DFT results

With RPBE, we obtain for MgCo6Si4Ge2 [P3m1] a density of states within about 0.4 eV of the Fermi level of 0.487 states/eV per atom.